With PBE, we obtain for cubic LaB6 (Pm-3m, No. 221) (biaxially strained by +3% in the (001) plane, cell otherwise fixed) a D(E) averaged from about 0.2 eV below to about 0.2 eV above E_F of 0.137 states/eV per atom.